Calculated properties

formula, space group, system, method, result
CaZnAsCl, R-3m, "sheet, 2 layers", r2SCAN+D3(BJ), CBM effective mass 0.11 mₑ
monoclinic ZrVSi2O7, C2, -, r2SCAN meta-GGA, highest spin magnetic moment among all atomic sites 2.587 Bohr magnetons
AsS2, P21, "Co substituting for S (site 3 of 8), 1 in 16", r2SCAN+rVV10, calculated largest gap near EF 0.794 eV; calculated energy separation between the highest filled and lowest empty states 0.794 eV
orthorhombic Hf2TiN, Immm, -, r2SCAN+D3(BJ)-ATM, density of states N(E) averaged over approximately EF ± 0.2 eV 0.494 states/eV per atom; Fermi-surface average of vF 3.769 10⁵ m/s